{"compound": "bare Ru(0001)", "system": "bis(ethylcyclopentadienyl)ruthenium adsorbed on a full inhibitor layer of benzoic acid (bound by PhCOOH → C7H5O2* + ½ H2; 1.9 per nm²), 1.57 nm² cell", "method": "optB88-vdW//r2SCAN+rVV10", "remark": "not checked against measurements", "adsorption energy of the intact molecule, negative when bound [eV]": -1.12}
{"compound": "a-Si3N4 slab terminated by NH2 (4.3 nm⁻²) and NH (4.3 nm⁻²)", "system": "Mo(C6H6)2 adsorbed on a full inhibitor layer of acetylacetone (enol) (bound by Hacac + NH2* → C5H7O2* + NH3; 3.4 per nm²), lateral cell area: 1.16 nm²", "method": "rev-vdW-DF2//r2SCAN+rVV10", "remark": "not checked against measurements; a structure isn't fully relaxed; one patch of a glass that a learned potential made; the slab has a lower form", "adsorption energy of the intact molecule, negative when bound [eV]": -0.55}
{"compound": "non-crystalline SiO2 with 4.1 surface OH groups per square nanometer", "system": "MoO2Cl2 adsorbed on a full inhibitor layer of benzoic acid (bound by PhCOOH + OH* → C7H5O2* + H2O; 3.4 per nm²), less one molecule per cell,, lateral cell area: 1.45 nm²", "method": "r2SCAN+rVV10", "remark": "not checked against measurements; one patch of a glass that a learned potential made; the slab has a lower form", "adsorption energy of the intact molecule, negative when bound [eV]": -0.95}
{"compound": "amorphous WO3 with 4.1 OH per nm² (a model of tungsten's native oxide), carrying the product of O-H* + Ru(acac)3 → O-Ru(acac)2* + Hacac", "system": "H2 adsorbed, 1.46 nm² cell", "method": "rev-vdW-DF2//r2SCAN+rVV10", "remark": "not checked against measurements; one patch of a glass that a learned potential made; the precursor's own reaction is doubtful", "adsorption energy of the intact molecule, negative when bound [eV]": -0.08}
{"compound": "amorphous HfO2 with 6.7 OH per nm²", "system": "(cyclopentadienyl)indium adsorbed on a full inhibitor layer of (dimethylamino)trimethylsilane (bound by SiMe3(NMe2) + H* → SiC3H9* + C2H7N; 2.5 per nm²), 1.19 nm² cell", "method": "r2SCAN+rVV10", "remark": "not checked against measurements; one patch of a glass that a learned potential made", "adsorption energy of the intact molecule, negative when bound [eV]": -0.67}
{"compound": "clean tungsten (110) surface", "system": "MoF6 adsorbed on a full inhibitor layer of butanethiol (bound by BuSH → C4H9S* + ½ H2; 6.1 per nm²), less one molecule per cell,, lateral cell area: 1.48 nm²", "method": "r2SCAN+rVV10", "remark": "not checked against measurements; the inhibitors move aside, over an unknown barrier; the reference layer relaxed to a lower form", "adsorption energy of the intact molecule, negative when bound [eV]": -3.65}
{"compound": "bare TiN(100) surface", "system": "MoCl5 adsorbed on a full inhibitor layer of octylphosphonic acid (bound by OctPO3H2 → PC8H18O3* + ½ H2; 5.0 per nm²), less one molecule per cell,, lateral cell area: 1.78 nm²", "method": "rev-vdW-DF2//r2SCAN+rVV10", "remark": "not checked against measurements; the adsorbed precursor is ionized, so this holds only at about one per cell", "adsorption energy of the intact molecule, negative when bound [eV]": -1.25}
{"compound": "AlN(0001), with NH2 on three in four of the top Al atoms and NH3 on the rest, carrying the product of N-H* + MoCp2H2 → N-MoH2(C5H5)* + CpH", "system": "H2 adsorbed, lateral cell area: 1.00 nm²", "method": "rev-vdW-DF2//r2SCAN+rVV10", "remark": "not checked against measurements; the polar slab has an unscreened field; the precursor's own reaction is doubtful", "adsorption energy of the intact molecule, negative when bound [eV]": -0.08}
{"compound": "non-crystalline Al2O3 with 7.2 surface OH groups per square nanometer", "system": "bis(acetylacetonato)dioxomolybdenum adsorbed on a full inhibitor layer of bis(dimethylamino)dimethylsilane (bound by SiMe2(NMe2)2 + H* → SiC4H12N* + C2H7N; 1.8 per nm²), lateral cell area: 1.11 nm²", "method": "HSE06-D3(BJ)//r2SCAN+rVV10", "remark": "not checked against measurements; crowded by its periodic images; one patch of a glass that a learned potential made; the slab has a lower form", "adsorption energy of the intact molecule, negative when bound [eV]": -0.89}
{"compound": "disordered RuO2 on Ru(0001) with an OH density of 3.8 nm⁻² (ruthenium native-oxide model)", "system": "H2 adsorbed on a full inhibitor layer of bis(dimethylamino)dimethylsilane (bound by SiMe2(NMe2)2 + H* → SiC4H12N* + C2H7N; 1.9 per nm²), lateral cell area: 1.57 nm²", "method": "rev-vdW-DF2//r2SCAN+rVV10", "remark": "r2SCAN+rVV10 missed its lab check on layers' densities and losses; its electronic state is in doubt; one patch of a glass that a learned potential made; the reference surface relaxed to a lower form", "adsorption energy of the intact molecule, negative when bound [eV]": -0.06}
{"compound": "wurtzite CoO(0001) with 5.7 bridging OH per nm² (a model of cobalt's native oxide)", "system": "MoCl5 adsorbed on a full inhibitor layer of aniline (bound by aniline + OH* → C6H6N* + H2O; 3.6 per nm²), less one molecule per cell,, 1.40 nm² cell", "method": "optB88-vdW//r2SCAN+rVV10", "remark": "not checked against measurements; includes a rearrangement of the surface; the reference layer relaxed to a lower form; this method nearly closes the oxide's gap", "adsorption energy of the intact molecule, negative when bound [eV]": -2.41}
{"compound": "clean copper (111) surface", "system": "RuO4 adsorbed on a full inhibitor layer of isopropanol (bound by iPrOH → C3H7O* + ½ H2; 3.4 per nm²), lateral cell area: 1.48 nm²", "method": "r2SCAN+rVV10", "remark": "not checked against measurements; the inhibitors move aside, over an unknown barrier", "adsorption energy of the intact molecule, negative when bound [eV]": -3.60}
{"compound": "bare CoSi2(111), ending in a Si-Co-Si trilayer", "system": "HfCl4 adsorbed on a full inhibitor layer of aniline (bound by aniline → C6H6N* + H*; 3.6 per nm²), less one molecule per cell,, 1.10 nm² cell", "method": "rev-vdW-DF2//r2SCAN+rVV10", "remark": "not checked against measurements", "adsorption energy of the intact molecule, negative when bound [eV]": -1.03}
{"compound": "clean molybdenum (110) surface", "system": "Si(NCO)4 adsorbed on a full inhibitor layer of butanethiol (bound by BuSH → C4H9S* + ½ H2; 5.9 per nm²), less one molecule per cell,, lateral cell area: 1.54 nm²", "method": "r2SCAN+rVV10", "remark": "not checked against measurements", "adsorption energy of the intact molecule, negative when bound [eV]": -0.49}
{"compound": "Cu2O(100) with 5.6×10¹⁴ cm⁻² bridging OH (copper native oxide model)", "system": "HfCl4 adsorbed on a full inhibitor layer of acetylacetone (enol) (bound by Hacac + OH* → C5H7O2* + H2O; 2.8 per nm²), less one molecule per cell,, lateral cell area: 1.43 nm²", "method": "optB88-vdW//r2SCAN+rVV10", "remark": "not checked against measurements", "adsorption energy of the intact molecule, negative when bound [eV]": -1.85}
{"compound": "MoF6-reacted amorphous MoO3 (4.1 OH/nm², molybdenum native-oxide model), i.e. after O-H* + MoF6 → O-MoF5* + HF", "system": "H2 adsorbed, lateral cell area: 1.46 nm²", "method": "r2SCAN+rVV10", "remark": "not checked against measurements; one patch of a glass that a learned potential made; the precursor's own reaction is doubtful", "adsorption energy of the intact molecule, negative when bound [eV]": -0.08}
{"compound": "hydroxylated w-ZnO(0001) with 5.6 bridging OH nm⁻²", "system": "tetrakis(dimethylamido)hafnium adsorbed on a full inhibitor layer of butanethiol (bound by BuSH + OH* → C4H9S* + H2O; 5.5 per nm²), lateral cell area: 1.44 nm²", "method": "HSE06-D3(BJ)//r2SCAN+rVV10", "remark": "not checked against measurements; the polar slab has an unscreened field", "adsorption energy of the intact molecule, negative when bound [eV]": -0.56}
{"compound": "amorphous TiO2 with 4.1 OH per nm²", "system": "bis(acetylacetonato)dicarbonylruthenium adsorbed, 1.46 nm² cell", "method": "optB88-vdW//r2SCAN+rVV10", "remark": "not checked against measurements; a lower, reacted state exists; one patch of a glass that a learned potential made", "adsorption energy of the intact molecule, negative when bound [eV]": -1.44}
{"compound": "hydroxylated m-ZrO2(-111), bridging OH coverage 4.5 nm⁻²", "system": "tetrakis(dimethylamido)zirconium adsorbed on a full inhibitor layer of acetylacetone (enol) (bound by Hacac + OH* → C5H7O2* + H2O; 3.0 per nm²), less one molecule per cell,, lateral cell area: 1.33 nm²", "method": "optB88-vdW//r2SCAN+rVV10", "remark": "not checked against measurements; the reference layer relaxed to a lower form", "adsorption energy of the intact molecule, negative when bound [eV]": -1.32}
{"compound": "clean platinum (111) surface", "system": "MoCl5 adsorbed on a full inhibitor layer of butylphosphonic acid (bound by BuPO3H2 → PC4H10O3* + ½ H2; 4.8 per nm²), less one molecule per cell,, lateral cell area: 1.67 nm²", "method": "rev-vdW-DF2//r2SCAN+rVV10", "remark": "not checked against measurements; the reference layer relaxed to a lower form", "adsorption energy of the intact molecule, negative when bound [eV]": -1.32}
{"compound": "Si(100)-(2×1) with two Cl per dimer, one on each dimer atom", "system": "bis(ethylbenzene)molybdenum adsorbed, lateral cell area: 1.18 nm²", "method": "optB88-vdW//r2SCAN+rVV10", "remark": "not checked against measurements; a structure isn't fully relaxed; an electron probably moves on adsorption", "adsorption energy of the intact molecule, negative when bound [eV]": -1.35}
{"compound": "hydroxylated h-La2O3(0001) with 10.0 OH nm⁻²", "system": "bis(ethylcyclopentadienyl)ruthenium adsorbed on a full inhibitor layer of butanethiol (bound by BuSH + OH* → C4H9S* + H2O; 5.8 per nm²), lateral cell area: 1.20 nm²", "method": "rev-vdW-DF2//r2SCAN+rVV10", "remark": "not checked against measurements; crowded by its periodic images; the slab has a lower form; the surface has many forms, and lower ones may exist", "adsorption energy of the intact molecule, negative when bound [eV]": -0.50}
{"compound": "bare NiAl(110) surface", "system": "(cyclopentadienyl)tris(dimethylamido)hafnium adsorbed, lateral cell area: 0.92 nm²", "method": "optB88-vdW//r2SCAN+rVV10", "remark": "not checked against measurements; crowded by its periodic images", "adsorption energy of the intact molecule, negative when bound [eV]": -1.45}